Q: What does r2SCAN+rVV10 give for tetragonal SnHgCs<sub>2</sub>Te<sub>4</sub> (I-42m)?
A: The ρ is 5.86 g cm⁻³, the energy above the convex hull of competing phases is -23 meV atom⁻¹ and the energy of cohesion is 2.70 eV atom⁻¹.

Q: What does r2SCAN give for tetragonal Ag<sub>5</sub>Mg<sub>3</sub> (P-4m2) (NM calculation)?
A: The ρ is 7.14 g cm⁻³, the energy of cohesion is 2.59 eV atom⁻¹ and the electronic density of states at the Fermi level N(E<sub>F</sub>) is 0.299 per eV per atom.

Task: estimate the r2SCAN+rVV10 result for triclinic TeSO<sub>5</sub> (P-1).
Answer: ρ 4.26 g cm⁻³, energy above the convex hull of competing phases -18 meV atom⁻¹ and energy of cohesion 4.10 eV atom⁻¹

Task: estimate the r2SCAN result for W2Al (P4/nmm).
Answer: ρ 14.07 g cm⁻³, energy above the convex hull of competing phases 38 meV atom⁻¹ and electronic density of states at the Fermi level N(E<sub>F</sub>) 0.51 per eV per atom

Q: What does r2SCAN+rVV10 give for tetragonal Bi<sub>2</sub>Sr<sub>3</sub>BaO (I4mm)?
A: The ρ is 6.07 g cm⁻³, the energy above the convex hull of competing phases is -2 meV atom⁻¹ and the energy of cohesion is 4.05 eV atom⁻¹.

Q: What does r2SCAN give for hexagonal Rh<sub>3</sub>ScGe<sub>2</sub> (P6mm)?
A: The ρ is 8.41 g cm⁻³, the energy above the convex hull of competing phases is 133 meV atom⁻¹, the energy of cohesion is 5.40 eV atom⁻¹ and the electronic density of states at the Fermi level N(E<sub>F</sub>) is 0.20 per eV per atom.

Q: What does r2SCAN+rVV10 give for monoclinic Ti<sub>4</sub>Na<sub>2</sub>O<sub>9</sub> (P2<sub>1</sub>/m)?
A: The ρ is 3.38 g cm⁻³, the energy above the convex hull of competing phases is 23 meV atom⁻¹ and the energy of cohesion is 6.28 eV atom⁻¹.

Q: What does r2SCAN+U+rVV10 give for tetragonal ReFeO<sub>5</sub> (P4/n)?
A: The ρ is 6.10 g cm⁻³ and the energy above the convex hull of competing phases is 51 meV atom⁻¹.